Task: estimate the PET-OMAD-S+D3(BJ) (machine-learned potential) result for 2H-WSe₂ (P6₃/mmc, no. 194) ((0001)-plane biaxial strain: +4.5%, cell clamped out of plane).
Answer: total energy per atom referenced to zero strain 58.54 meV per atom and mean biaxial stress (tension positive) 10.05 GPa

Task: estimate the r²SCAN result for Ba₂Ta₂O₇ (Imma, no. 74) ((010)-plane biaxial strain: +2.25%, cell clamped out of plane).
Answer: total energy per atom referenced to zero strain 15.14 meV per atom and mean biaxial stress (tension positive) 7.246 GPa

Q: What does PET-OMat-S (machine-learned potential) give for ZnSiO₃ (Imm2, no. 44) ((010) biaxial strain, ε = +2%)?
A: The total energy per atom referenced to zero strain is 10.65 meV per atom and the mean biaxial stress (tension positive) is 9.035 GPa.

Task: estimate the PET-OMat-S (machine-learned potential) result for K₄ZnP₂ (R3̄m, no. 166) ((0001) biaxial strain, ε = +4.5%).
Answer: total energy per atom referenced to zero strain 14.39 meV per atom and mean biaxial stress (tension positive) 1.339 GPa